First-principles data

According to r²SCAN+rVV10, HfO2 in the tetragonal P42/nmc phase with 6.25% silicon and 6.25% titanium substitution on the cation sublattice (zero stress, one Hf28Si2Ti2O64 special quasirandom structure (SQS)) (remark: the tetragonal cell is distorted, and is tetragonal only on average; the cell is held, and may deform if free) has an effective polar-mode frequency of 208 cm⁻¹.